crystal, symmetry, method, result
rhombohedral ZnAlBiTe, R3m, G0W0@r2SCAN (with r2SCAN's spin-orbit coupling added), minimum vertical band gap from one-shot GW with spin-orbit coupling 0.69 eV; smallest vertical gap minus band gap by single-shot GW including spin-orbit effects 0.00 eV
Ga19P7Se13, Cm, r2SCAN+rVV10, formation energy per atom -0.60 eV atom⁻¹
trigonal Ce₂Dy₆Lu₄Pt₃Al₂Sn₇O₄₂, P3̄m1, r2SCAN, V/N 12.2 Å³ per atom
GeSbPSe, R3m, r2SCAN+rVV10, calculated band gap 0.00 eV